Simulation summary

O dangling bond (backed by one Si) with added H near the interface of amorphous SiO2 on monolayer MoS2, 0.8 Å into the a-SiO2 from interface 2; HISS (remark: one site in one model; shallow levels aren't counted; a lower structure may be missing); stable charge across the gap of monolayer MoS2: 0.00 e
oxygen interstitial (O_i) in the vicinity of the monolayer MoS2/a-Al2O3 interface, 0.4 Å into the monolayer MoS2 from interface 1, bonded to 1 S at charge 0, bonded to 2 Al + 1 H at charge -2; HISS (remark: one site in one model; shallow levels aren't counted; includes a wider rearrangement of the stack; the defect moves or rebonds away from this site); stable charge across the gap of monolayer MoS2: 0.00 e